Calculated properties

| crystal | symmetry | case | method | remark | magnetic moment magnitude averaged over atoms [μB] | maximum absolute atomic magnetic moment [μB] |
|---|---|---|---|---|---|---|
| cubic OsAl intermetallic | Pm-3m, cubic | antisite disorder, long-range order parameter 0.75, where 1 is ordered and 0 random, begun with parallel moments | LDA on PBEsol geometries | relaxed without spin | 0.00 | 0.50 |